We ran harmonic transition-state theory on rev-vdW-DF2 on the step CH₃CH₂OH* → CH₂CH₂OH* + H* on COD-precovered Ru(0001) (1.3 COD/nm²) (1.59 nm² cell, cod: 1,5-cyclooctadiene) (remark: this method missed its lab check on clean surfaces' barriers; any barrier to entering the layer is left out) and found that its log10 of the reactive uptake coefficient at 300 °C, excluding site blocking by the layer is -3.2.

When the reaction SiH2I2* → SiH2I* + I* on Ni/Si-terminated NiSi(111) precovered with 2.6 PF3 per nm² (1.16 nm² cell) is calculated with harmonic transition-state theory on r2SCAN+rVV10//rev-vdW-DF2 (remark: the same calculation in rev-vdW-DF2 missed its lab check on clean surfaces' barriers; the layer rearranges into a higher form than its reference, and a lower one may exist; any barrier to entering the layer is left out), the log10 of the reactive uptake coefficient at 300 °C, excluding site blocking by the layer is -5.2.

We ran harmonic transition-state theory on r2SCAN+rVV10//rev-vdW-DF2 on the splitting of H₂* into 2 H* on Si-terminated tetragonal MoSi₂(112) with Cl precoverage of 8.1 per nm² (slab cell with a surface area of 1.24 nm²) (remark: the same calculation in rev-vdW-DF2 missed its lab check on clean surfaces' barriers; the layer has a lower arrangement that the search missed; the surface itself rearranges; counts from the reactant's rearranged layer; may include a further rebuilding of the surface; DFT didn't follow the whole path) and found that its log10 of the reactive uptake coefficient at 300 °C, excluding site blocking by the layer is -7.4.

We ran harmonic transition-state theory on RPBE//rev-vdW-DF2 on CH₃CH₂I* → CH₂CH₂I* + H* on Ir(111) precovered with 1.9 hfac nm⁻² (1.61 nm² cell, hfac: hexafluoroacetylacetonate) (remark: any barrier to entering the layer is left out) and found that its log10 of the reactive uptake coefficient at 300 °C, excluding site blocking by the layer is -15.1.